First-principles data

Al(CH$_{3}$)$_{3}$Cl(a) + MoCl$_{3}$(a) → Al(CH$_{3}$)$_{2}$Cl(a) + Mo(CH$_{3}$)Cl$_{3}$(a) on a Mo(111) surface | RPBE//rev-vdW-DF2 (remark: the barrier may be far too high, as the path may not begin at the reactant's lowest pose; only an estimate, as no saddle converged) | ΔE‡ from the separately adsorbed reactants 2.63 eV
*CCHCH$_{2}$CCCH$_{2}$CH$_{2}$CO + *O → *CCHCHCCCH$_{2}$CH$_{2}$CO + *OH on Ru(0001) | RPBE//rev-vdW-DF2 | ΔE‡ from the separately adsorbed reactants 1.52 eV
H* transfer to an acac ligand of Ir(acac)2* giving Ir(acac)* + Hacac* on Ir(211), Hacac: acetylacetone (enol), acac: acetylacetonate | optB88-vdW//rev-vdW-DF2 (remark: the same calculation in rev-vdW-DF2 missed its lab check; the path may rise further; a lower path, on which other bonds change too, may exist; the barrier may be far too high, as the path may not begin at the reactant's lowest pose; only an estimate, as no saddle converged) | ΔE‡ from the separately adsorbed reactants 2.01 eV
*HCOOH + *Cl → *HCOO + *HCl on Rh(211) | RPBE//rev-vdW-DF2 (remark: freeing the products takes more than this barrier; a reactant or product has no intact minimum) | ΔE‡ from the separately adsorbed reactants 1.00 eV